Calculated properties

| Formula | System | Method | Remark | Reaction Gibbs energy ΔrG at 400 °C and 1 bar [kJ mol⁻¹] |
|---|---|---|---|---|
| gas-phase reaction Cu(iPr-amd) + H → Cu(CH3CH(CH3)NC(CH2)NCH(CH3)CH3) + H2 | iPr-amd: N,N'-diisopropylacetamidinate | ωB97M-V//ωB97X-D3(BJ) | this method missed its lab check on transition metals' reaction enthalpies | -39.3 |
| gas-phase oxidative addition WCp2 + H2 → WH2Cp2 | - | ωB97M-V//ωB97X-D3(BJ) | this method missed its lab check on transition metals' reaction enthalpies; strong spin-orbit coupling is left out | -71.2 |